Calculated properties

Q: What does hybrid DFT (HSE06) give for the complex formed by Ga-site Zn and Ga-site Zn in GaN (charge -1, spin 1/2, about Cs symmetry, nucleus: Ga with 4 N at 1.92 to 1.95 Å, 1.92 Å from the atom with the most spin) (remark: the isotropic part lacks core polarization)?
A: The smallest-magnitude principal value of the ⁶⁹Ga hyperfine tensor is -84.2 MHz, the ⁶⁹Ga A-tensor eigenvalue of intermediate magnitude is -85.1 MHz and the ⁶⁹Ga principal hyperfine coupling constant (largest in magnitude) is -89.3 MHz.